a hexagonal Pm(0001)/cubic PbSe(100) stack was studied in r²SCAN+rVV10 with HSE06 band edges (remark: this method failed a lab check: a barrier's change between two metals on one substrate; 4f levels left out), where its hole barrier equals 0.373 eV.